Computed values

When aluminum at the yttrium position (AlY) in bixbyite yttrium oxide (charge -1, spin 1/2, on the Y site with 6 O at a mean 2.28 Å, about C1 symmetry, nucleus: Y with 6 O at 2.22 to 2.47 Å, 3.77 Å from the atom with the most spin) is calculated with PBEsol on HSE06 geometries (remark: hardly checked against measurements for such a metal; the orbital term is left out, and may be large; the isotropic part lacks core polarization), the ⁸⁹Y isotropic hyperfine coupling constant is -49.5 MHz and the Y-89 axial HFCC b (A∥ = a_iso + 2b) is -3.78 MHz.